PBE gives cubic SrHfO3 in #221 (at 2 GPa) (remark: doubtful) a lowest optical phonon frequency at Γ (imaginary shown as negative) of 17.93 cm⁻¹.

PBE gives orthorhombic TiMnSi in #62 a magnetic moment per atom of 0.47 μB/atom.

SCAN predicts that orthorhombic Fe2PtCo in #47 has an average DOS within approximately ±0.2 eV of the Fermi level of 0.669 states/eV per atom, a ⟨v_F⟩ of 4.213 10⁵ m/s, a spin polarization near E_F of -57.65 % and a largest atomic spin magnetic moment of 3.015 μB.

GFN1-xTB (tight binding) gives Ge3Si7 in Imm2 (+3% biaxial strain in the (001) plane, other dimensions held) a m_e* of 0.37 m_e.

WC gives tetragonal TiHfCN in #123 (-2.4% biaxial strain in the (100) plane) an average DOS within approximately ±0.2 eV of the Fermi level of 0.298 states/eV per atom and a ⟨v_F⟩ of 6.602 10⁵ m/s.

PBEsol gives triclinic LiGaMo2O8 in #2 (-1.2% biaxial strain in the (010) plane) (remark: without LO-TO splitting) a top zone-centre optical mode of 977 cm⁻¹.

r²SCAN+rVV10 predicts that monoclinic Ba2BiTaO6 (remark: doubtful) has a hole conductivity effective mass (directional harmonic mean) of 0.426 m_e.

MACE-MPA-0 (machine-learned potential) predicts that Ni2GeNb in Pmmn has a formation energy of -0.35 eV/atom.

PET-OMat-S (machine-learned potential) predicts that rhombohedral GeSiCSn in #160 (-3% biaxial strain in the (0001) plane) has a total energy per atom referenced to zero strain of 22.67 meV atom⁻¹ and an avg. in-plane stress (+ = tension) of -6.398 GPa.

PBEsol predicts that tetragonal ZrGeO4 in #125 has a m_e* of 1.00 m_e.

rev-vdW-DF2 predicts that γ-TiH in P42/mmc has a formation energy of -0.38 eV/atom.

PBEsol predicts that trigonal CdZnSSe in #156 has a bulk modulus B of 63 GPa.

WC gives a sheet of NbSnSe4 (remark: doubtful: it includes the strain energy of another functional's geometry) a formation energy of -0.52 eV/atom.

PBEsol predicts that hexagonal Mn3Sn in #194 (spins alternating (0001) planes) has a volume of 13.3 Å³/atom.

HSE06 predicts that a 2D form of Zr2SnPtS8 has a calculated E_g (direct) of 1.815 eV.

LDA (VWN) predicts that rhombohedral Sr2LaRuO6 in #148 (+3% biaxial strain in the (11-20) plane) has a magnetic moment per atom of 0.30 μB/atom.

SevenNet-l3i5 (machine-learned potential) predicts that monoclinic MgZnO2 in #8 has a bulk modulus B of 120 GPa.

r²SCAN gives BSbO4 in I41/amd a mass density of 6.055 g/cc, a ⟨d_NN⟩ of 1.574 angstrom, a cell parameter a of 6.236 angstrom, a c of 5.545 angstrom and an average Sb-site bond length (8 nearest neighbors) of 2.078 angstrom.

MACE-MPA-0 (machine-learned potential) predicts that cubic Sn3N4 in #220 has a formation energy of 0.27 eV/atom.

PBEsol predicts that Pt4SiGe3 in Pm (+0.5% biaxial strain in the (100) plane) has a longest Ge bond length in the first coordination shell of 2.989 angstrom and a strain perpendicular to the (100) plane of -0.540 %.

r²SCAN predicts that trigonal Sn7Si in #156 has a volume of 33.3 Å³/atom.

PBEsol predicts that rhombohedral FeVO3 in #161 (+3% biaxial strain in the (0001) plane, other dimensions held) (remark: doubtful) has an average DOS within approximately ±0.2 eV of the Fermi level of 0.643 states/eV per atom, a spin polarization near E_F of -100 %, a largest atomic spin magnetic moment of 3.663 μB, a total energy per atom referenced to zero strain of 24.24 meV atom⁻¹ and an avg. in-plane stress (+ = tension) of 13.01 GPa.

PBEsol predicts that chalcopyrite ZnSnP2 in #122 (+1.5% uniaxial strain along [001]) has a total energy per atom referenced to zero strain of 1.128 meV atom⁻¹ and a uniaxial stress (tension positive) of 1.137 GPa.

PBEsol+D3(BJ) gives orthorhombic Ga5AlP6 in #21 (-2.4% biaxial strain in the (001) plane) a hole conductivity effective mass (directional harmonic mean) of 0.238 m_e, a total energy per atom referenced to zero strain of 10.58 meV atom⁻¹ and an avg. in-plane stress (+ = tension) of -3.559 GPa.